{"compound": "one Zr atom on suspended single-layer 1H-MoTe2 containing one Mo vacancy", "system": "where the atom settles on the sheet", "method": "r²SCAN+rVV10", "Bader charge on the Zr atom [e]": 1.32, "m_Hirshfeld(Zr) [μ_B]": 0.67, "total spin moment of the cell [μ_B]": 2, "shortest Zr–Te distance d_min [Å]": 2.66}
{"compound": "hydroxylated monoclinic ZrO2 (-111) facet with 4.5 μ-OH groups per nm²", "system": "surface Zr atom (bonded to 6 O, and to F of the adsorbate; 1.6 Å below the adsorbate-free surface's top heavy atom) beside intact adsorbed CHF3, areal coverage of 0.75 per square nanometer", "method": "r²SCAN on r²SCAN+rVV10 geometries", "Bader charge on Zr in the ground state [e]": 2.64, "Bader charge of Zr with the core hole (hole charge included) [e]": 2.69}
{"compound": "monoclinic HfO2", "space_group": "P21/c", "system": "Zr–Sn complex (Zr_Hf–Sn_Hf), charge 0, atom: Zr with 7 O at 2.05 to 2.27 Å, part of the defect", "method": "r²SCAN", "ground-state Bader charge of Zr [e]": 2.66}
{"compound": "an extra Zr atom in amorphous Hf41Si11N48", "system": "relaxed from the largest voids, mean over sites", "method": "r²SCAN", "remark": "a learned potential made the glass", "Bader partial charge of zirconium at rest, not at the saddle point [e]": 1.81, "volume of the Bader basin of Zr at its resting site [Å^3]": 12.8, "Zr magnetic moment at the energy minimum [μ_B]": 0, "d_min(Zr–X) at rest, X = any neighbouring atom [Å]": 2.15}
{"compound": "NH-terminated TiN(111) (1 ML of NH on the sites of the next N layer)", "system": "Zr atom (in C6H18N3Zr; bonded to 3 N, and to 3 N of the surface) of the adsorbed product of the step N-H* + Zr(NMe2)4 → N-Zr(NMe2)3* + HNMe2, areal coverage of 1.08 per square nanometer", "method": "r²SCAN on r²SCAN+rVV10 geometries", "remark": "an idealized termination; the product may have lower forms", "Bader charge on Zr in the ground state [e]": 2.42, "Bader charge of Zr with the core hole (hole charge included) [e]": 2.25, "adsorbate Bader electron gain in the core-hole state (overstates charge transfer)": 0.84}
{"compound": "HfZrO4", "space_group": "Pc", "system": "W–C complex (W_Hf–C_O), polar orthorhombic, layer-by-layer Hf/Zr ordering on (001), defect charge -2, O site (nearest neighbors: 2 Hf at 2.13–2.25 Å, 2 Zr at 2.13–2.26 Å)", "method": "r²SCAN", "net atomic charge from Bader analysis for one Zr atom 2.8 Å from the center of the defect [e]": 2.58, "net atomic charge from Bader analysis for one O atom 3.0 Å from the center of the defect [e]": -1.30, "avg. Bader charge (2 O sites, 3.2 Å from defect center) [e]": -1.33, "net atomic charge from Bader analysis for one O atom 3.4 Å from the center of the defect [e]": -1.34, "net atomic charge from Bader analysis for one Zr atom 3.5 Å from the center of the defect [e]": 2.54, "net atomic charge from Bader analysis for one O atom 3.6 Å from the center of the defect [e]": -1.33}
{"compound": "AlN(10-10) slab with each top Al terminated by a single NH2 and each top N by a single H", "system": "Zr atom (in C9H17N2Zr; bonded to 2 N and 5 C, and to 2 N of the surface) of the adsorbed product of the step N-H* + ZrCp(NMe2)3 → N-Zr(C5H5)(NMe2)2* + HNMe2, areal coverage of 1.08 per square nanometer", "method": "r²SCAN on r²SCAN+rVV10 geometries", "remark": "the product may have lower forms", "Bader charge on Zr in the ground state [e]": 2.33, "Bader charge of Zr with the core hole (hole charge included) [e]": 2.21, "adsorbate Bader electron gain in the core-hole state (overstates charge transfer)": 0.34}
{"compound": "amorphous InGaZnO4 with 6.9 OH per nm²", "system": "Zr atom (in C7H11NZr; bonded to N and 5 C, and to 3 O of the surface) of the adsorbed product of the step O-H* + O-Zr(C5H5)(NMe2)2* → (O)2Zr(C5H5)(NMe2)* + HNMe2 (earlier: ZrCp(NMe2)3 binds at O-H and loses NMe2 as HNMe2), coverage 0.86 per nm²", "method": "r²SCAN on r²SCAN+rVV10 geometries", "remark": "one small patch, and a learned potential made the glass; the surface is metastable, as it has a lower form; the product may have lower forms", "Bader charge on Zr in the ground state [e]": 2.40, "Bader charge of Zr with the core hole (hole charge included) [e]": 2.34, "adsorbate Bader electron gain in the core-hole state (overstates charge transfer)": 0.56}